compound; symmetry; case; method; remark; average first-shell bond length around the Sn site [Å]
Pb3ZrSn2O9; P4mm; on the lattice of Pb3ZrTi2O9; PBEsol; doubtful: the result may have an error that comes from the set-up or the analysis; 1.995
SrSnTi2O6 (strontium tin titanium oxide); Amm2; -; r2SCAN; doubtful; 2.145